We ran r2SCAN+rVV10 on Ca2P2Se6 in P21/c and found that its density is 4.14 g/cm³, its energy above competing phases is -94 meV/atom and its cohesive energy is 3.84 eV/atom. When the (120) ordered Hf0.5Zr0.5Ge surface in Pmn21 is calculated with PET-MAD, the adsorption energy of whole H2 by a learned potential, which relaxed the structures is -0.42 eV. When N5Th3Y in P3m1 is calculated with r²SCAN, the formation energy is -1.78 eV per atom. We ran r²SCAN on Fe2Si2U in I4/mmm (treated as non-magnetic) and found that its calculated band gap is 0.00 eV. In the lab, Fe2Si2U (ThCr2Si2 type, I4/mmm) shows a band gap of 0 eV (a metal, no gap).